Calculated properties

At the r2SCAN level, AsBa2SbSi (P21/m, monoclinic) shows a volume per atom of 35.3 Å³/atom.
According to MS-PBEl, the barium iridium oxide Ba2IrO6 (Fm-3m, cubic) has a volume per atom of 15.7 Å³/atom.